Simulation summary

B3 AlP, H at an interstitial site (H_i), charge state +1 / r²SCAN / nearest-neighbor H–P distance 1.42 angstrom / nearest-neighbor H–Al distance 1.87 angstrom / 2nd to 3rd shortest H–Al interatomic distance 3.01 angstrom / distance between H and its 4th closest Al neighbour 3.06 angstrom / H–P distance to the 2nd nearest P atom 3.10 angstrom